First-principles data

As3ClMn5O12 in P63/m, #176 | r2SCAN+U | mass per unit volume 4.56 g/cc | decomposition energy ΔE_d (compound minus competing phases) 3 meV/atom
mercury beryllium telluride (Hg3BeTe4) in I-42m, #121 | r2SCAN+rVV10 | mass per unit volume 7.50 g/cc | decomposition energy ΔE_d (compound minus competing phases) 14 meV/atom | crystal binding energy relative to isolated atoms 2.24 eV per atom
Ti2Sn3 in P4/m | r2SCAN | mass per unit volume 7.22 g/cc | decomposition energy ΔE_d (compound minus competing phases) 211 meV/atom | crystal binding energy relative to isolated atoms 3.92 eV per atom | DOS at E_F 0.81 per eV per atom
orthorhombic zirconium(IV) nitride | r2SCAN | mass per unit volume 6.30 g/cc | decomposition energy ΔE_d (compound minus competing phases) -28 meV/atom | crystal binding energy relative to isolated atoms 6.98 eV per atom; vs experiment: Zr3N4 (cubic (c-Zr3N4), I-43d): density = 7.15 g/cm³
sodium cadmium tin sulfide (Na2CdSnS4) in I-4, #82 | r2SCAN+rVV10 | mass per unit volume 3.25 g/cc | decomposition energy ΔE_d (compound minus competing phases) 49 meV/atom | crystal binding energy relative to isolated atoms 3.36 eV per atom
Hf2ON in R-3m | optB86b-vdW | mass per unit volume 13.76 g/cc | decomposition energy ΔE_d (compound minus competing phases) 268 meV/atom | DOS at E_F 0.43 per eV per atom
bismuth molybdenum oxide (BiMoO4) in Cmcm, #63 | HSE06 | mass per unit volume 7.59 g/cc | decomposition energy ΔE_d (compound minus competing phases) 34 meV/atom
MgHgO2 in R-3m | r2SCAN | mass per unit volume 8.00 g/cc | decomposition energy ΔE_d (compound minus competing phases) -2 meV/atom | crystal binding energy relative to isolated atoms 3.65 eV per atom
Hf5Sn4 intermetallic in P63/mcm, #193 | r2SCAN+rVV10 | mass per unit volume 11.84 g/cc | decomposition energy ΔE_d (compound minus competing phases) -34 meV/atom | crystal binding energy relative to isolated atoms 5.75 eV per atom | DOS at E_F 0.41 per eV per atom
CaAgIn4 intermetallic in Cmcm, #63 | PBEsol | mass per unit volume 6.97 g/cc | decomposition energy ΔE_d (compound minus competing phases) 0 meV/atom | DOS at E_F 0.31 per eV per atom
magnesium mercury selenide (Mg3Hg2Se5) in I-4m2, #119 | r2SCAN+rVV10 | mass per unit volume 5.31 g/cc | decomposition energy ΔE_d (compound minus competing phases) 32 meV/atom | crystal binding energy relative to isolated atoms 3.00 eV per atom
zirconium tungsten nitride (Zr3WN6) in I213, #199 | r2SCAN | mass per unit volume 7.19 g/cc | crystal binding energy relative to isolated atoms 6.77 eV per atom
mercuric oxide (HgO) in Pm-3m, #221 | r2SCAN | mass per unit volume 13.60 g/cc | decomposition energy ΔE_d (compound minus competing phases) 487 meV/atom | crystal binding energy relative to isolated atoms 1.57 eV per atom | DOS at E_F 0.27 per eV per atom; vs experiment: HgO (Pnma): cohesive energy = 400 kJ/mol (heats of formation); HgO (orthorhombic, Pnma): density = 11.23 g/cm³
Cu2CdSiTe2Se2 in Fmm2 | r2SCAN+rVV10 | mass per unit volume 5.70 g/cc | decomposition energy ΔE_d (compound minus competing phases) 31 meV/atom | crystal binding energy relative to isolated atoms 3.40 eV per atom
FeGaO3 in R-3 | r2SCAN+U | mass per unit volume 5.78 g/cc; vs experiment: FeGaO3 (Pna21): density = 5330 kg/m³
CoP2O6 in C2/c | r2SCAN+U | mass per unit volume 3.36 g/cc | decomposition energy ΔE_d (compound minus competing phases) -37 meV/atom
In3Te4 in R-3m | r2SCAN+rVV10 | mass per unit volume 6.55 g/cc | decomposition energy ΔE_d (compound minus competing phases) 23 meV/atom | crystal binding energy relative to isolated atoms 2.97 eV per atom | DOS at E_F 0.18 per eV per atom
magnesium manganese oxide (MgMn4O8) in P-1, #2 | r2SCAN+U | mass per unit volume 4.28 g/cc | decomposition energy ΔE_d (compound minus competing phases) 53 meV/atom
erbium chloride (ErCl3) in P63/mmc, #194 | r2SCAN+rVV10 | mass per unit volume 3.66 g/cc | decomposition energy ΔE_d (compound minus competing phases) 116 meV/atom; vs experiment: ErCl3 (C2/m): density = 3.77 g/cm³
nickel aluminum silicide (Ni4AlSi3) in Pm, #6 | r2SCAN | mass per unit volume 5.92 g/cc | decomposition energy ΔE_d (compound minus competing phases) 49 meV/atom | crystal binding energy relative to isolated atoms 5.01 eV per atom | DOS at E_F 0.23 per eV per atom
lanthanum bismuth titanium oxide (LaBi3Ti3O12) in Pc, #7 | r2SCAN+rVV10 | mass per unit volume 7.64 g/cc | decomposition energy ΔE_d (compound minus competing phases) -3 meV/atom | crystal binding energy relative to isolated atoms 5.92 eV per atom
copper zinc aluminum telluride (CuZn2AlTe4) in I-42m, #121 | r2SCAN+rVV10 | mass per unit volume 5.51 g/cc | decomposition energy ΔE_d (compound minus competing phases) 0 meV/atom | crystal binding energy relative to isolated atoms 3.12 eV per atom
rhombohedral lanthanum ferrite | r2SCAN+U | mass per unit volume 6.63 g/cc | decomposition energy ΔE_d (compound minus competing phases) 6 meV/atom; vs experiment: LaFeO3 (orthorhombic perovskite, Pbnm, Pnma): density = 6.705 g/cm³ (powder, XRD Rietveld refinement)
CrVO4-type titanium(III) phosphate | r2SCAN+U | mass per unit volume 3.50 g/cc | decomposition energy ΔE_d (compound minus competing phases) -45 meV/atom
Hf2TaMn3 intermetallic in P63/mmc, #194 | PBEsol | mass per unit volume 12.90 g/cc | decomposition energy ΔE_d (compound minus competing phases) 24 meV/atom | DOS at E_F 0.83 per eV per atom
AlCdSbTe in R3m, #160 | r2SCAN | mass per unit volume 5.04 g/cc | decomposition energy ΔE_d (compound minus competing phases) 18 meV/atom | crystal binding energy relative to isolated atoms 2.77 eV per atom
hafnium titanium phosphide (HfTi2P) in Cmcm, #63 | r2SCAN | mass per unit volume 7.66 g/cc | decomposition energy ΔE_d (compound minus competing phases) -23 meV/atom | crystal binding energy relative to isolated atoms 5.73 eV per atom | DOS at E_F 0.72 per eV per atom
GeNiO4Zn in P4122, #91 | r2SCAN+U | mass per unit volume 6.06 g/cc | decomposition energy ΔE_d (compound minus competing phases) -27 meV/atom
yttrium manganese sulfide (Y2MnS4) in Cmc21, #36 | r2SCAN | mass per unit volume 3.97 g/cc | decomposition energy ΔE_d (compound minus competing phases) 37 meV/atom | crystal binding energy relative to isolated atoms 5.33 eV per atom; vs experiment: density = 3.94 g/cm³ (MnY2S4 type)
barium strontium iron oxide (BaSrFe4O8) in P-31m, #162 | r2SCAN+U | mass per unit volume 4.59 g/cc | decomposition energy ΔE_d (compound minus competing phases) -4 meV/atom
thulium nickel germanide (TmNiGe) in Pnma, #62 | r2SCAN | mass per unit volume 9.85 g/cc | decomposition energy ΔE_d (compound minus competing phases) -50 meV/atom | DOS at E_F 0.49 per eV per atom
BaHfO6SrZr in F-43m, #216 | r2SCAN | mass per unit volume 6.80 g/cc | decomposition energy ΔE_d (compound minus competing phases) 26 meV/atom | crystal binding energy relative to isolated atoms 6.89 eV per atom